Calculated properties

WC predicts that BaCuOS (Pmmm) (remark: doubtful: it includes the strain energy of another functional's geometry) has an energy of mixing ΔE_mix (reference states: BaCuO₂ and BaCuS₂, both in space group P4/mmm) of 204.0 meV per atom.